Computed values

We ran G0W0 from HSE06 with spin-orbit coupling on RaZrS3 [P63/mmc] (start: HSE06) and found that its margin of the class by G0W0 is 1.24 eV and its inversion energy by G0W0 (negative if inverted) is 1.24 eV.